Simulation summary

compound; symmetry; theory; result
Hf5Ru6Sb; Immm; r2SCAN meta-GGA; states at Fermi level with spin-orbit coupling 0.42 per eV per atom
Na4MnTeO6; C2, no. 5; r2SCAN+U shifted to the HSE06 gap; "theoretical onset above band gap 1.35 eV; onset of direct absorption at 10 per μm 5.30 eV; direct absorption at 589 nm 0.00 per μm; efficiency of an ideal solar cell 0.5 μm thick by direct absorption 1.7 %"